Computed values

r2SCAN+rVV10//rev-vdW-DF2 run on NH2 adsorbate on Ru(0001) precovered with acetylacetonate (acac) at an areal density of 1.9 nm⁻², 1.59 nm² cell, acac: acetylacetonate (remark: the same calculation in rev-vdW-DF2 missed its lab check on clean surfaces; the clean surface's cell may differ in width) finished: ΔE_ads relative to the clean surface (positive = weaker adsorption) = 0.03 eV